Hf3TaS3Se5, sheet, biaxially strained in plane by +2% by MACE-MPA-0 (machine-learned potential) → strain energy E_s 7.126 meV atom⁻¹, average in-plane stress σ_2D (+ tensile, − compressive) 1.386 N/m
rock-salt MgS (Fm-3m), -1% uniaxial strain along [001] by RPBE → strain energy E_s 0.747 meV atom⁻¹, uniaxial tensile stress (negative in compression) -1.175 GPa
AgCuTa2O6 (R32, no. 155), uniaxial strain ε = +1% along [0001] by optB86b-vdW (remark: doubtful: it includes the strain energy of another functional's geometry) → strain energy E_s 0.486 meV atom⁻¹
FePtNi6 (P4/mmm), +2% uniaxial strain along [100] by EAM (force field) → strain energy E_s 1.600 meV atom⁻¹, uniaxial tensile stress (negative in compression) 2.347 GPa
Ga2AlAs3 (P3m1, no. 156), +2.4% (0001) biaxial strain, out-of-plane dimension fixed by PET-MAD-S 1.6 (machine-learned potential) → strain energy E_s 13.20 meV atom⁻¹, average in-plane stress (tensile positive) 3.644 GPa
ZrNb2CN2 (I4/mmm, no. 139), (110) in-plane biaxial strain of +3% by MACE-MPA-0 (machine-learned potential) → strain energy E_s 34.74 meV atom⁻¹, average in-plane stress (tensile positive) 14.71 GPa
In2Ga2N3As (Pmm2, no. 25), +1.5% (100) biaxial strain, out-of-plane dimension fixed by GFN1-xTB (tight binding) → strain energy E_s 4.121 meV atom⁻¹, average in-plane stress (tensile positive) 2.529 GPa
La2ZnTiO6 (R-3, no. 148), (0001) in-plane biaxial strain of -1% by DFT (PBEsol) → strain energy E_s 2.776 meV atom⁻¹, average in-plane stress (tensile positive) -3.437 GPa
SrZrSi2 (Amm2), +1% biaxial strain in the (001) plane, other dimensions held by PET-OMat-S (machine-learned potential) → strain energy E_s 2.563 meV atom⁻¹, average in-plane stress (tensile positive) 1.754 GPa
Bi2MnFeO6 (R3, no. 146), (0001) in-plane biaxial strain of +2% by MACE-MPA-0 (machine-learned potential) → strain energy E_s 14.89 meV atom⁻¹, average in-plane stress (tensile positive) 4.849 GPa
EuGa4 (I4/mmm), +4.5% biaxial strain in the (001) plane by PET-OMat-S (machine-learned potential) → strain energy E_s 19.67 meV atom⁻¹, average in-plane stress (tensile positive) 2.996 GPa
HfZrTi2O8 (Cm), +3.38% shear strain between [010] and [100] by r2SCAN meta-GGA → strain energy E_s 1.839 meV atom⁻¹, σ_shear 1.311 GPa
Pt3Pd5Si8 (Pm, no. 6), +3.6% [001]/[010] shear strain by SevenNet-l3i5 (machine-learned potential) → strain energy E_s 2.102 meV atom⁻¹, σ_shear 1.223 GPa
Ge4TeSe3 (R3m, no. 160), uniaxial strain ε = +2.4% along [0001] by DFT (PBEsol) (remark: doubtful) → strain energy E_s 1.632 meV atom⁻¹
BaSrRu2O6 (Amm2, no. 38), +3% strain along the [100] axis, no transverse cell relaxation by MACE-MPA-0 (machine-learned potential) → strain energy E_s 8.994 meV atom⁻¹, uniaxial tensile stress (negative in compression) 6.987 GPa
PdNiSi2 (Pmn21, no. 31), -3.6% (010) biaxial strain, out-of-plane dimension fixed by PET-OMAD-S (machine-learned potential) → strain energy E_s 42.82 meV atom⁻¹, average in-plane stress (tensile positive) -15.86 GPa
rutile TiO2, (001) in-plane biaxial strain of -0.5% by GFN1-xTB (tight binding) → strain energy E_s 0.361 meV atom⁻¹, average in-plane stress (tensile positive) -1.257 GPa
Cs2AgSbCl6 double perovskite, (001) in-plane biaxial strain of +3% by PET-OMat-S (machine-learned potential) → strain energy E_s 4.056 meV atom⁻¹, average in-plane stress (tensile positive) 0.651 GPa
CdAs2 (I4122, no. 98), (001) in-plane biaxial strain of +3% by r2SCAN meta-GGA → strain energy E_s 9.215 meV atom⁻¹, average in-plane stress (tensile positive) 1.928 GPa
β-Ge3N4 (P63/m, no. 176), uniaxial strain ε = +2.25% along [1-100] by DFT (PBE) → strain energy E_s 3.837 meV atom⁻¹, uniaxial tensile stress (negative in compression) 4.250 GPa
Co3NiGe2 (Pm, no. 6), +3% [100]/[010] shear strain by MACE-MPA-0 (machine-learned potential) → strain energy E_s 2.665 meV atom⁻¹, σ_shear 2.440 GPa
ZnO, sheet, +0.75% biaxial strain in its plane by r2SCAN meta-GGA → strain energy E_s 2.742 meV atom⁻¹, average in-plane stress σ_2D (+ tensile, − compressive) 1.410 N/m
ScMn2Sb2 (P-3m1), +1.2% biaxial strain in the (0001) plane by MACE-MPA-0 (machine-learned potential) → strain energy E_s 1.233 meV atom⁻¹, average in-plane stress (tensile positive) 0.649 GPa
AlNbO4 (Cmmm), +3% uniaxial strain along [001], other dimensions held by DFT-LDA → strain energy E_s 13.81 meV atom⁻¹, uniaxial tensile stress (negative in compression) 14.75 GPa